Rb<sub>2</sub>Se<sub>4</sub>SnU (space group #10) was studied in r2SCAN+rVV10, where its sizes of spin moments (with spin-orbit coupling, U) equals 1.90 μB.
Within DFT (r2SCAN), Hf2V4Ga3N3 (space group C2/c) is found to have a sizes of spin moments (with spin-orbit coupling, V) of 0.99 μB.
Within r2SCAN+rVV10, Ce<sub>3</sub>Na<sub>4</sub>PaSe<sub>8</sub> (space group #166) is found to have a sizes of spin moments (with spin-orbit coupling, Ce) of 1.08 μB, a sizes of spin moments (with spin-orbit coupling, Pa) of 1.16 μB and a net spin moment (with spin-orbit coupling) of 4.87 μB per formula unit.
Fr2MnF5 (space group P4/mmm) was studied in r2SCAN+U, where its sizes of spin moments (with spin-orbit coupling, Mn) equals 3.29 μB.
Within r2SCAN+rVV10, Ag<sub>2</sub>Br<sub>8</sub>NpPb (space group #2) is found to have a sizes of spin moments (with spin-orbit coupling, Np) of 2.83 μB and a net spin moment (with spin-orbit coupling) of 2.88 μB per formula unit.
Within r2SCAN+U+rVV10, Cl<sub>2</sub>Ni<sub>5</sub>O<sub>12</sub>Te<sub>4</sub> (space group #15) is found to have a sizes of spin moments (with spin-orbit coupling, Ni) of 1.69 μB.
Within DFT (r2SCAN), AlAu<sub>3</sub>Mn (space group #63) is found to have a sizes of spin moments (with spin-orbit coupling, Mn) of 4.12 μB.
As<sub>4</sub>Rh<sub>6</sub>Yb (space group #187) was studied in DFT (r2SCAN), where its sizes of spin moments (with spin-orbit coupling, Yb) equals 0.16 μB and its net spin moment (with spin-orbit coupling) equals 0.15 μB per formula unit.